CsRbLi2Se2 [P4mm], neutral Se vacancy (site 2 of 2), 48-atom cell, from the pure elements | BLYP+D3 (remark: doubtful: it includes the strain energy of another functional's geometry) | formation energy 5.82 eV
(100)-oriented FrGaSSe surface [P-1], 5.5 Å thick layer | hybrid DFT (HSE06) | theoretical band gap 3.48 eV
Ga4PAs2Sb [Amm2] | vdW-DF3-opt1 (remark: doubtful: the k-points may have missed a band edge, or a crossing of bands) | theoretical gap between filled and empty levels 0.175 eV
Au7AgIn6Sn2 [Pmm2], neutral Ag-on-Sn antisite (next to 2 Ag and 5 Au), 32-atom cell | DFT (PBEsol) | density of states within about 0.4 eV of the Fermi level 0.319 states/eV per atom
ZrInTe [I4/mmm], (100) surface, 8.0 Å film | hybrid DFT (HSE06) (remark: doubtful: it includes the strain energy of another functional's geometry) | surface energy 0.98 J/m²
Ta2WMo6 [C2/m] | DFT (PBEsol) | theoretical band gap 0.00 eV
CuIn3P2S2 [P-4m2], Cl at the S position (Cl_S), 1/8 substitution | DFT (PBEsol) | substitution energy 0.56 eV
Nb6AgHg3 [Amm2] | DFT (r2SCAN) | transverse speed of sound in a polycrystal 2.050 km/s | elastic Debye temperature 257.9 K
Ta2Rh5Ni [Pbam] | DFT (r2SCAN) | lattice constant a 5.410 Å | lattice constant b 10.80 Å | lattice constant c 3.852 Å
Hf2InC MAX phase, neutral In monovacancy (V_In), 32-site supercell | DFT (r2SCAN) | density of states within about 0.4 eV of the Fermi level 0.352 states/eV per atom
Y6ScGaN8 [R-3m], C at the N position (C_N) (site 2 of 4), 1/24 substitution | hybrid DFT (HSE06) (remark: doubtful: a hybrid seldom loses a moment, so this one has probably kept a false state from its start) | theoretical widest gap near the Fermi level 0.671 eV | theoretical gap between filled and empty levels 0.000 eV | net spin moment of the cell 0.000 μB | largest spin moment on one atom 0.001 μB
Nb2CoIr5 [I4/mmm] | hybrid DFT (HSE06) | density of states within about 0.4 eV of the Fermi level 0.281 states/eV per atom | energy of mixing from NbIr3 and NbCo3 in the Pm-3m structure 11.93 meV/atom
Sr2Rh3Zn [R-3m], neutral antisite Rh on the Zn sublattice (Rh_Zn), 24-site supercell | DFT (PBEsol) | density of states within about 0.4 eV of the Fermi level 0.829 states/eV per atom
Ba2ThCu2Se5 [C2/m] | MS-B86bl | hole mass (harmonic mean over directions) 0.574 m_e
Hf2Ni4ZnAl [P-3m1], Sn at the Al position (Sn_Al), 1/4 substitution | MS1 | density of states within about 0.4 eV of the Fermi level 0.574 states/eV per atom
(100)-oriented Ni2CuIn surface [I4/mmm], 7.7 Å thick layer | DFT (r2SCAN) | surface energy 1.66 J/m²
(100)-oriented KLi2F3 surface [I4/mmm], 9.4 Å thick layer | DFT (r2SCAN) | theoretical smallest direct gap 7.058 eV
Hg2ZnSTe2 [Cm], As substituting for Te (site 2 of 4), 25% As | hybrid DFT (HSE06) | theoretical gap between filled and empty levels 0.000 eV
(010)-oriented Na5InO4 surface [Pmmn], 7.6 Å thick layer | DFT (r2SCAN) | surface energy 0.80 J/m²
(11-20)-oriented RbAlPH surface [P6_3mc], 5.9 Å thick layer | hybrid DFT (HSE06) | theoretical smallest direct gap 1.854 eV
(100)-oriented WMo8 surface [I4/mmm], 9.4 Å thick layer | PET-OMat-S (machine-learned potential) | surface energy 3.15 J/m²
SrNi12B6 [R-3m], Au at the Ni position (Au_Ni) (3-fold site), dopant: Au, 8.33% | hybrid DFT (HSE06) | density of states within about 0.4 eV of the Fermi level 0.318 states/eV per atom
rhombohedral perovskite KNbO3, Ta at the K position (Ta_K), 1/7 substitution | r²SCAN50 (remark: doubtful: the moment doesn't fit the electron count, so bands are partly filled on this k-mesh) | theoretical widest gap near the Fermi level 1.983 eV | theoretical gap between filled and empty levels 0.000 eV | net spin moment of the cell 1.5 μB | largest spin moment on one atom 0.447 μB
Ag2HgGeSSe3 [Cm], (010) surface, 8.3 Å film | hybrid DFT (HSE06) | ionization potential 6.45 eV